Simulation summary

amorphous InGaZnO4 (cooled at 3 K/ps), O atom (bonded to 2 In and 2 Zn at 2.00 to 2.21 Å), defect-free, quenched sample 3 by LAK on r2SCAN geometries (remark: such values missed their lab check; a learned potential made the glass) => ¹⁷O QCC (C_Q) 2.86 MHz
amorphous In-Ga-Zn oxide (In:Ga:Zn = 4:2:3), O atom (bonded to 1 In, 1 Ga and 1 Zn; 3.92 Å from the defect) at interstitial H (charge -1; as a hydroxyl; nearest metals Zn at 2.3 Å, Zn at 2.3 Å, Zn at 2.5 Å, In at 2.7 Å and In at 3.1 Å) by HSE06 on r2SCAN geometries (remark: such values missed their lab check; a learned potential made the glass; it may ionize in a larger cell; metals trap two of the electrons, and in HSE06 such forms are almost never as stable as charge +1) => ¹⁷O QCC (C_Q) 4.55 MHz
amorphous oxide with a metal composition of In:Ga:Zn = 1:3:2, O atom (bonded to 1 In and 3 Zn; 3.32 Å from the defect) at interstitial H (charge -1; as a hydroxyl; nearest metals Ga at 2.4 Å, Ga at 2.5 Å, Zn at 2.6 Å, Zn at 2.7 Å and In at 2.8 Å) by LAK on r2SCAN geometries (remark: such values missed their lab check; a learned potential made the glass; metals trap two of the electrons, and in HSE06 such forms are almost never as stable as charge +1) => ¹⁷O QCC (C_Q) 2.65 MHz